Calculated properties

When the surface reaction between MoOF4* and Si(CH3)3* giving MoOF3* and SiF(CH3)3* on molybdenum (110) is calculated with optB88-vdW//rev-vdW-DF2 (remark: the same calculation in rev-vdW-DF2 missed its lab check; only an estimate, as no saddle converged), the activation barrier from the separately adsorbed reactants is 0.53 eV. We ran rev-vdW-DF2 on the reaction Ru(chd)* + O* → Ru* + cyclo[CH(O)CH2CH2CHCHCH]* on Ru(10-15) (chd: 1,3-cyclohexadiene) (remark: this method missed its lab check; the barrier may be too low, as DFT didn't follow the whole path; the barrier may be far too high, as the path may not begin at the reactant's lowest pose; only an estimate, as no saddle converged) and found that its activation barrier from the separately adsorbed reactants is 1.80 eV.